Simulation summary

| compound | system | method | remark | result |
|---|---|---|---|---|
| PO* → O* + P* on Al/Co-terminated CoAl(110) | - | r²SCAN+rVV10//rev-vdW-DF2 | the same calculation in rev-vdW-DF2 missed its lab check; the slab's lower magnetic state isn't used | ETS − EIS, with the adsorbed reactant as initial state 0.26 eV |
| the reaction Al(CH3CH(CH2)CH3)2(Me-amd)* → Al(CH3CH(CH2)CH3)(Me-amd)* + CH3CH(CH2)CH3* on Al-terminated θ-CuAl2(001) | Me-amd: N,N'-dimethylacetamidinate | RPBE//rev-vdW-DF2 | the reactant is unbound in this method, so this means little | ETS − EIS, with the adsorbed reactant as initial state 0.87 eV |
| decomposition step of surface-bound cyclic C(CH2CH3)CCHCHCH to cyclic C(CHCH3)CCHCHCH plus adsorbed H on Ru(10-15) | - | r²SCAN+rVV10//rev-vdW-DF2 | the same calculation in rev-vdW-DF2 missed its lab check | ETS − EIS, with the adsorbed reactant as initial state 0.49 eV |
| CH3NH2(a) → CH3NH(a) + H(a) on the Ni(111) facet | - | optB88-vdW//rev-vdW-DF2 | the same calculation in rev-vdW-DF2 missed its lab check | ETS − EIS, with the adsorbed reactant as initial state 1.31 eV; ETS relative to the gas-phase reactant 0.12 eV |
| the reaction CH2NH2* → CH2* + NH2* on Mo(110) | - | RPBE//rev-vdW-DF2 | - | ETS − EIS, with the adsorbed reactant as initial state 0.81 eV |
| H loss from CH3C(CH)CH3* to give CH3C(CH)CH2* and H* on the Si-terminated (10-11) facet of hexagonal-phase MoSi2 | - | rev-vdW-DF2 | this method missed its lab check; the barrier may be too low, as DFT didn't follow the whole path | ETS − EIS, with the adsorbed reactant as initial state 1.11 eV |
| *CH3CHCH2 → *CH2CHCH2 + *H on the Al/Rh-terminated RhAl(110) facet | - | r²SCAN+rVV10//rev-vdW-DF2 | the same calculation in rev-vdW-DF2 missed its lab check | ETS − EIS, with the adsorbed reactant as initial state 0.64 eV; ETS relative to the gas-phase reactant -0.56 eV |
| breakdown of Zn(C2H5)2* into Zn(C2H5)* and C2H5* on an Rh(111) surface carrying a preadsorbed Cl layer of 6.0 atoms per nm² | lateral cell area: 1.01 nm² | RPBE//rev-vdW-DF2 | the reactant is unbound in this method, so this means little | ETS − EIS, with the adsorbed reactant as initial state 0.16 eV |
| splitting of CH3CCH2* into CH3* + CH2C* on the mixed nitrogen/titanium-terminated TiN(100) surface | - | rev-vdW-DF2 | this method missed its lab check | ETS − EIS, with the adsorbed reactant as initial state 1.44 eV |
| decomposition of adsorbed CCCHCO to adsorbed CHCC and adsorbed CO on the Co(0001) surface | - | RPBE//rev-vdW-DF2 | - | ETS − EIS, with the adsorbed reactant as initial state 0.32 eV |
| Ta(NH3)Cl4(ads) → Ta(NH2)Cl4(ads) + H(ads) on ε-TaN(10-11) (N termination) | - | optB88-vdW//rev-vdW-DF2 | the same calculation in rev-vdW-DF2 missed its lab check | ETS − EIS, with the adsorbed reactant as initial state 1.14 eV |
| surface reaction CCCC_ads → CCC_ads + C_ads at the Al/Ni-terminated (110) surface of NiAl | - | r²SCAN+rVV10//rev-vdW-DF2 | the same calculation in rev-vdW-DF2 missed its lab check | ETS − EIS, with the adsorbed reactant as initial state 1.48 eV |
| SiCl3OC(CH3)(CHC(CH3)(O))(a) fragmentation to acac(a) + SiCl3(a) on (110)-oriented CsCl-type RuSi with Ru and Si in the terminating layer | acac: acetylacetonate | optB88-vdW//rev-vdW-DF2 | the same calculation in rev-vdW-DF2 missed its lab check; a lower, chelated state may have been missed; DFT didn't follow the whole path | ETS − EIS, with the adsorbed reactant as initial state 0.79 eV |
| the reaction TaCp(CO)2* → TaCp(CO)* + CO* on Al-terminated Al3Ta(110) | - | rev-vdW-DF2 | this method missed its lab check | ETS − EIS, with the adsorbed reactant as initial state 0.55 eV |
| elementary step SiH3OCH(CH3)2* → CH3CH(CH3)O* + SiH3* over the Si termination of C49-TiSi2(021) indexed with a < c < b | - | r²SCAN+rVV10//rev-vdW-DF2 | the same calculation in rev-vdW-DF2 missed its lab check; DFT didn't follow the whole path | ETS − EIS, with the adsorbed reactant as initial state 0.71 eV; ETS relative to the gas-phase reactant 0.09 eV |
| reaction CH3NH2(a) → CH2NH2(a) + H(a) on PtSi(011), Si termination, b < a < c axis convention | - | rev-vdW-DF2 | this method missed its lab check; the barrier may be too low, as DFT didn't follow the whole path; a much lower path may exist | ETS − EIS, with the adsorbed reactant as initial state 1.54 eV; ETS relative to the gas-phase reactant 0.04 eV |
| decomposition of adsorbed Al(N(CH3)2)F to surface-bound Al(N(CH3)2) and an adsorbed fluorine atom on the Al/Ir-terminated (110) surface of IrAl | - | rev-vdW-DF2 | this method missed its lab check | ETS − EIS, with the adsorbed reactant as initial state 1.29 eV |
| dissociation of adsorbed CH2CH to adsorbed CH2 and CH on Si-terminated TiSi(210) (lattice constants b < c < a) | - | r²SCAN+rVV10//rev-vdW-DF2 | the same calculation in rev-vdW-DF2 missed its lab check | ETS − EIS, with the adsorbed reactant as initial state 1.58 eV |
| the reaction cyclo[C(CH3)CH2CH2CHCH]* → MeCpH* + H* on Sc/Si-terminated ScSi(010) (axes c < a < b) | MeCpH: 1-methylcyclopentadiene | rev-vdW-DF2 | this method missed its lab check; the program warned about an electronic state; the barrier may be too low, as DFT didn't follow the whole path | ETS − EIS, with the adsorbed reactant as initial state 0.77 eV |
| SiCl3N(CH3)2(ads) → SiCl2N(CH3)2(ads) + Cl(ads) on Si-terminated CoSi2(111) | - | r²SCAN+rVV10//rev-vdW-DF2 | the same calculation in rev-vdW-DF2 missed its lab check | ETS − EIS, with the adsorbed reactant as initial state 0.81 eV; ETS relative to the gas-phase reactant 0.15 eV |
| decomposition step of surface-bound cyclic CCCH2CH2CH(O)CHCH2CH2 to cyclic CCCH2CH2CCH(O)CH2CH2 plus adsorbed H on Ir(211) | - | r²SCAN+rVV10//rev-vdW-DF2 | the same calculation in rev-vdW-DF2 missed its lab check | ETS − EIS, with the adsorbed reactant as initial state 0.82 eV |
| ring opening of adsorbed cyclo[C(CH)CCHCHCH] to CHCCHCHCHC* on Pt(111) | - | optB88-vdW//rev-vdW-DF2 | the same calculation in rev-vdW-DF2 missed its lab check | ETS − EIS, with the adsorbed reactant as initial state 1.01 eV |
| PH3(ads) → PH2(ads) + H(ads) on Al-terminated RuAl(100) | - | r²SCAN+rVV10//rev-vdW-DF2 | the same calculation in rev-vdW-DF2 missed its lab check; further bonds break past the saddle | ETS − EIS, with the adsorbed reactant as initial state 0.76 eV; ETS relative to the gas-phase reactant -0.03 eV |
| Al–Br bond scission in AlBr* to give Al* and Br* on Al-terminated Al3Ti(110) | - | rev-vdW-DF2 | this method missed its lab check | ETS − EIS, with the adsorbed reactant as initial state 0.61 eV; ETS relative to the gas-phase reactant -1.50 eV |
| elementary step Ta(CH3)2Cl2* + * → Ta(CH3)Cl2* + CH3* on Si-terminated TaSi2(10-12) | - | RPBE//rev-vdW-DF2 | the surface itself rearranges; the saddle has no imaginary mode on a rigid slab; the saddle is mainly another motion than the bond's breaking | ETS − EIS, with the adsorbed reactant as initial state 0.35 eV |
| dissociation of adsorbed Hf(NH2) into Hf* and NH2* on Hf/N-terminated HfN(100) | - | optB88-vdW//rev-vdW-DF2 | the same calculation in rev-vdW-DF2 missed its lab check; the program warned about an electronic state | ETS − EIS, with the adsorbed reactant as initial state 1.16 eV |
| the reaction SiCl2OC(CH3)(CHC(CH3)(O))* → acac* + SiCl2* on Co/Si-terminated CoSi(100) | acac: acetylacetonate | RPBE//rev-vdW-DF2 | - | ETS − EIS, with the adsorbed reactant as initial state 0.74 eV |
| HBr* → Br* + H* on Al/Sc-terminated Al3Sc(111) | - | r²SCAN+rVV10//rev-vdW-DF2 | the same calculation in rev-vdW-DF2 missed its lab check; the saddle is mainly another motion than the bond's breaking | ETS − EIS, with the adsorbed reactant as initial state 0.01 eV; ETS relative to the gas-phase reactant -0.41 eV |
| elementary step SiFCH3* + * → CH3* + SiF* on Si-terminated NbSi2(10-12) | - | optB88-vdW//rev-vdW-DF2 | the same calculation in rev-vdW-DF2 missed its lab check | ETS − EIS, with the adsorbed reactant as initial state 0.95 eV |
| the reaction CH3C(CH2)NCCH2* → CH3C(CH2)N* + CH2C* on Si-terminated NiSi2(111) | - | rev-vdW-DF2 | this method missed its lab check | ETS − EIS, with the adsorbed reactant as initial state 1.12 eV; ETS relative to the gas-phase reactant -1.30 eV |
| formation of MoCl3* and N* from MoNCl3* on the Mo/N-terminated β-Mo2N(001) slab | - | optB88-vdW//rev-vdW-DF2 | the same calculation in rev-vdW-DF2 missed its lab check; a lower path, on which other bonds change too, may exist; a much lower path may exist | ETS − EIS, with the adsorbed reactant as initial state 1.72 eV |
| CHCHCHC_ad → CHCHC_ad + CH_ad on NiSi(010) (Ni/Si-term., b < a < c) | - | RPBE//rev-vdW-DF2 | the surface itself rearranges | ETS − EIS, with the adsorbed reactant as initial state 1.83 eV |